DFT results

Task: estimate the PET-OMat-S (machine-learned potential) result for Nb substituting for Sn in SrSnN2 (space group P4/nmm) (1 in 8).
Answer: energy of substitution -3.00 eV

Q: What does LDA give for the neutral point defect H_i in Y2O3 (space group R-3c) (30-atom simulation cell, O-rich chemical potentials) (remark: doubtful: it includes the strain energy of another functional's geometry)?
A: The E_f is 1.87 eV.

Task: estimate the GGA-PBEsol result for Bi substituting for Sn (6-fold site) in Pt2Sn3 (space group P63/mmc) (16.7% Bi) (remark: doubtful).
Answer: mean density of states in a window of roughly ±0.4 eV centred on EF 0.391 states/eV per atom

Task: estimate the PBE+D3(BJ) result for Ta2SiS2 (space group R-3m).
Answer: a 3.503 Å, unit-cell parameter c 25.66 Å, density 8.295 g/cc, avg. NN distance rNN 2.500 Å and average layer-to-layer distance 8.553 Å

Q: What does r²SCAN give for the (001) surface of epsilon-FeSi (space group P213) (11.1 Å film)?
A: The avg. NN distance rNN is 2.290 Å, the z_max − z_min of the slab's atomic positions is 9.796 Å and the minimum nearest-neighbour distance is 2.259 Å.

Task: estimate the GGA-PBE result for In3GaP2As2 (space group Pm) (remark: doubtful: it includes the strain energy of another functional's geometry).
Answer: enthalpy of mixing ΔH_mix from the Pmn21 end members In2PAs and Ga2PAs 21.96 meV atom⁻¹

Q: What does GGA-PBEsol give for the point defect As_Cd in Pt3Cd (space group Pm-3m) (1 in every 8 substituted)?
A: The energy of substitution is 0.18 eV.

Task: estimate the SCAN result for Co2Al5 (space group P63/mmc) (remark: doubtful: the average over energy may be far from the value at the Fermi level itself, and can even change the other way).
Answer: mean density of states in a window of roughly ±0.4 eV centred on EF 0.260 states/eV per atom

Q: What does LDA give for NbSF2 (space group P4/mmm)?
A: The mean density of states in a window of roughly ±0.4 eV centred on EF is 0.459 states/eV per atom.

Task: estimate the PET-MAD-S 1.6+D3(BJ) (machine-learned potential) result for the neutral point defect V_S (site 5 of 7) in ordered WSe0.25S1.75 (space group Cm) (24-atom supercell, referenced to the pure elements).
Answer: E_f 3.77 eV

Q: What does GGA-PBEsol give for FeCo2 (space group P-3m1)?
A: The enthalpy of formation is 0.05 eV atom⁻¹.

Task: estimate the GGA-PBE result for a neutral Hf vacancy in HfNbCN (space group P4/mmm) (under +1.5% of biaxial strain in the (001) plane (on the ordered crystal's own axes), 32-atom cell).
Answer: mean density of states in a window of roughly ±0.4 eV centred on EF 0.334 states/eV per atom